Calculated properties

When Na2 O8 Pd1 S2 (P-1, #2) is calculated with r2SCAN, the energy separation ΔE to the next valence band is 0.12 eV.